First-principles data

transition-state theory on r2SCAN+rVV10 gives tricarbonyl(trimethylenemethane)ruthenium adsorbed on a full inhibitor layer of N,N-dimethylaniline (bound by PhNMe2 → C8H10N* + ½ H2; 2.2 per nm²) on clean TiN(100) surface (slab cell with a surface area of 1.78 nm²) (remark: not checked against measurements; its electronic state is in doubt; with estimated vibrations) a Arrhenius activation energy of molecular desorption (250 °C) of 0.48 eV, a log10 of the prefactor of molecular desorption in s⁻¹ (250 °C) of 17.6, a log10 of the rate constant of molecular desorption in s⁻¹ (150 °C) of 11.8 and a log10 of the rate constant of molecular desorption in s⁻¹ (250 °C) of 12.9. transition-state theory on optB88-vdW//r2SCAN+rVV10 gives HfCl4 adsorbed on a full inhibitor layer of trimethoxy(propyl)silane (bound by Si(nPr)(OMe)3 + H* → SiC5H13O2* + CH4O; 2.8 per nm²), less one molecule per cell, on amorphous SiO2 with 4.1 OH per nm² (1.45 nm² cell) (remark: not checked against measurements; one patch of a glass that a learned potential made; the slab has a lower form; with estimated vibrations) a Arrhenius activation energy of molecular desorption (250 °C) of 1.35 eV, a log10 of the rate constant of molecular desorption in s⁻¹ (150 °C) of 1.5, a log10 of the rate constant of molecular desorption in s⁻¹ (250 °C) of 4.6 and a log10 of the rate constant of molecular desorption in s⁻¹ (350 °C) of 6.7. transition-state theory on ωB97M-V//r2SCAN+rVV10 predicts that (ethylcyclopentadienyl)(pyrrolyl)ruthenium adsorbed on hydroxylated monoclinic ZrO₂ (1̄11) surface with a bridging OH density of 4.5 nm⁻² (slab cell with a surface area of 1.33 nm²) (remark: not checked against measurements) has a Arrhenius activation energy of molecular desorption (250 °C) of 1.68 eV, a log10 of the rate constant of molecular desorption in s⁻¹ (150 °C) of -1.3, a log10 of the rate constant of molecular desorption in s⁻¹ (250 °C) of 2.5, a log10 of the rate constant of molecular desorption in s⁻¹ (350 °C) of 5.1 and a log10 of the rate constant of molecular desorption in s⁻¹ (450 °C) of 6.9. transition-state theory on r2SCAN+rVV10 gives bis(ethylcyclopentadienyl)ruthenium adsorbed on a full inhibitor layer of butyltrihydroxysilane (bound by Si(nBu)(OH)3 + NH2* → SiC4H11O3* + NH3; 3.4 per nm²) on amorphous Si3N4 with 4.3 NH2 and 4.3 NH per nm² (1.16 nm² cell) (remark: not checked against measurements; one patch of a glass that a learned potential made; the slab has a lower form; with estimated vibrations) a Arrhenius activation energy of molecular desorption (250 °C) of 0.84 eV, a log10 of the prefactor of molecular desorption in s⁻¹ (250 °C) of 18.2, a log10 of the rate constant of molecular desorption in s⁻¹ (150 °C) of 8.2, a log10 of the rate constant of molecular desorption in s⁻¹ (250 °C) of 10.1 and a log10 of the rate constant of molecular desorption in s⁻¹ (350 °C) of 11.4.